DFT results

Formula	Symmetry	Theory	Result
MnRu4Al3	Pmmm	r2SCAN	bandwidth of hyperbolic dispersion 0.00 eV; average interband contribution to Im(ε) in the 800–2500 nm range 37
orthorhombic TiTa<sub>2</sub>P	Cmcm	r2SCAN	elastic stiffness C11 301 GPa; elastic stiffness C12 121 GPa; elastic stiffness C13 142 GPa; elastic stiffness C22 329 GPa; elastic stiffness C23 140 GPa; elastic stiffness C33 345 GPa